Calculated properties

cubic scandium oxide, H-Zr pair (H_i–Zr_Sc), charge 0, on the Sc site with 6 O at 2.08 to 2.16 Å, atom: Zr with 1 H at 2.03 Å and 6 O at 2.07 to 2.22 Å, part of the defect by r2SCAN ΔSCF (remark: such values missed their lab check, which had only other elements) => Zr 3d binding energy minus that of zirconium substituting for scandium in charge state +1 -0.43 eV, initial-state contribution to the Zr 3d core-level shift relative to substitutional Zr on the Sc site in charge state +1 -0.29 eV, Zr 3d XPS shift due to final-state effects (referenced to zirconium substituting for scandium in the +1 charge state) -0.14 eV